As substituting for the Ge atom at a dangling-bond site (three Ge back bonds) near the GeO2/Ge(001) interface, 1.4 angstroms inside the germanium from interface 2 by r2SCAN (remark: one site in one model; shallow levels aren't counted) → stable charge across the gap of Ge 0.00 e
interstitial O near the interface of Al2O3 on Ge(001), 0.1 Å into the amorphous Al2O3 from interface 2, the lower (001) face of Ge against Al2O3, bonded to 1 Al + 2 Ge at charge 0, bonded to 2 Ge at charge -2 by r2SCAN (remark: one site in one model; shallow levels aren't counted; the defect moves or rebonds away from this site) → stable charge across the gap of Ge 0.00 e
H interstitial near the HfO2–Ge(001) interface, 1.4 Å into the amorphous HfO2 from interface 2, the lower (001) face of Ge against HfO2, bonded to 1 O at charge +1, bonded to 2 Hf at charge -1 by r2SCAN (remark: one site in one model; shallow levels aren't counted) → stable charge across the gap of Ge 1 e